Computed values

We ran r2SCAN on r2SCAN+rVV10 geometries on an F atom (in F5Mo; bonded to Mo, and to Ir of the surface; one of 2 alike) of the adsorbed product of the step MoF6 → MoF5* + F* on bare Ir(111) surface (adsorbate coverage of 0.98 per nm²) (remark: the product may have lower forms) and found that its Bader charge of F (ground state) is -0.63 e, its Bader charge of F (with the core hole, counting its charge) is -0.02 e and its adsorbate's gain of Bader electrons with the core hole (which overstates the charge transfer) is 0.60.
We ran r2SCAN on r2SCAN+rVV10 geometries on an F atom (bonded to Hf; one of 3 alike) of intact adsorbed HfF4 on dried amorphous SiO2, with strained, exposed Si and 1.4 free OH per nm² (coverage 0.69 per nm²) (remark: one small patch, and a learned potential made the glass; the surface is metastable, as it has a lower form; partly dissociated, with a bond stretched by over 18%; at best metastable, as a reacted form is lower) and found that its Bader charge of F (ground state) is -0.69 e, its Bader charge of F (with the core hole, counting its charge) is 0.05 e, its adsorbate's gain of Bader electrons with the core hole (which overstates the charge transfer) is 0.16 and its range of the initial-state F 1s shifts over the like atoms (highest less lowest) is 0.29 eV.
We ran r2SCAN on r2SCAN+rVV10 geometries on an F atom (bonded to Ga of the surface; F-surface Ga 1.86 Å) of reacted NF3 (split into NO (with O from the slab, on O), F (on In and Zn) and 2 × F (on Ga)) on bare a-InGaZnO4 (adsorbate coverage of 0.86 per nm²) (remark: one small patch, and a learned potential made the glass; other products may be lower) and found that its Bader charge of F (ground state) is -0.77 e, its Bader charge of F (with the core hole, counting its charge) is -0.02 e and its adsorbate's gain of Bader electrons with the core hole (which overstates the charge transfer) is 0.25.
We ran r2SCAN on r2SCAN+rVV10 geometries on an F atom (bonded to Hf of the surface) of reacted SiF4 (split into F3Si (on Hf and O) and F (on Hf)) on clean (-111) face of HfO2 in the monoclinic phase (adsorbate coverage of 0.76 per nm²) (remark: other products may be lower) and found that its Bader charge of F (ground state) is -0.77 e, its Bader charge of F (with the core hole, counting its charge) is -0.02 e and its adsorbate's gain of Bader electrons with the core hole (which overstates the charge transfer) is 0.23.
When the point defect F_i in TiN [Fm-3m] (ground-state configuration, F adjacent to 4 Ti and 4 N) is calculated with r2SCAN meta-GGA, the Bader charge of F is -0.77 e and the Bader volume of F is 6.7 Å³.
We ran r2SCAN on r2SCAN+rVV10 geometries on an F atom (bonded to P) of intact adsorbed PF5 on hydroxylated α-Al2O3(0001) (15.3 bridging OH/nm²) (adsorbate coverage of 0.73 per nm²) (remark: at best metastable, as a reacted form is lower; a bond of the surface opens) and found that its Bader charge of F (ground state) is -0.79 e, its Bader charge of F (with the core hole, counting its charge) is 0.01 e and its adsorbate's gain of Bader electrons with the core hole (which overstates the charge transfer) is 0.11.
When an F atom (in C4F6, which has no bond to the surface; bonded to C; F-C 1.30 Å; one of 2 alike) of reacted octafluorocyclobutane (split into C4F6 (with no bond to the surface) and 2 × F (on Si)) on clean NiSi(010) (Pnma setting, b the shortest axis) (adsorbate coverage of 0.89 per nm²) is calculated with r2SCAN on r2SCAN+rVV10 geometries (remark: the thin slab distorts; the surface is metastable, as it has a lower form; other products may be lower; a charge-transfer final state, so the main line may lie higher), the Bader charge of F (with the core hole, counting its charge) is 0.02 e and the adsorbate's gain of Bader electrons with the core hole (which overstates the charge transfer) is 0.48.
We ran r2SCAN on r2SCAN+rVV10 geometries on an F atom (in HF, which has no bond to the surface; bonded to H) of reacted atomic F (turned into HF (with H from the slab, with no bond to the surface)) on ruthenium (0001) bearing a complete H adlayer in the fcc positions (adsorbate coverage of 0.99 per nm²) (remark: other products may be lower) and found that its Bader charge of F (ground state) is -0.81 e.